Computed values

## gaseous SnF4(AsH3)
PBE0-D3(BJ) results
shortest Sn-F distance (centre to ligand): 1.890 Å
longest Sn-F distance (centre to ligand): 1.906 Å
Sn-As distance (centre to ligand): 2.819 Å
intrinsic atomic orbital charge on the central Sn: 2.06 e
Bader charge on the central Sn: 2.63 e

## gaseous SnF4(OH2)⁻, doublet, in loosely held pieces, anion of: aquatetrafluorotin
ωB97X-D3(BJ) results
shortest Sn-F distance: 1.945 Å
Sn-O distance: 3.867 Å